At the PET-OMAD-S (machine-learned potential) level, AlBCu2Se4 in I-4, No. 82 shows a volume per atom of 18.9 Å3/atom. At the HISS level, Au2Mg3Pt in P4/mmm, No. 123 shows an electronic DOS in a window of about ±0.2 eV centered on the Fermi energy of 0.247 states/eV per atom. At the PET-OMAD-S (machine-learned potential) level, ordered Cd0.25Hg0.25Zn0.5Se in P3m1, No. 156 shows a Voigt–Reuss–Hill shear modulus of 19.11 GPa, a Young's modulus E in the Hill approximation of 51.39 GPa, a C11 of 77.50 GPa, a C12 of 42.59 GPa, a C13 of 38.81 GPa and a C33 of 103.2 GPa. At the SCAN level, chalcopyrite cadmium germanium arsenide (uniaxial ε_[110] = +3%, ε_⊥ = 0) shows a strain energy E_s of 6.882 meV per atom and a tension-positive uniaxial stress of 3.000 GPa.